Crystal & Case & Method & Remark & Formal-charge ionic polarization [μC/cm²] \\
\hline
perovskite-phase SrTiO$_{3}$ with Zr occupying 5 of the Ti sites in 8 formula units & one quasi-random cell, stress-free, space group P1, pseudocubic axes a ≤ b ≤ c & DFT (LDA) & not checked against measurements; the cell is polar, so this may be a frozen ferroelectric's response; omits the quantum motion that keeps real SrTiO3 non-polar; includes local shifts around the defects & 7.5 \\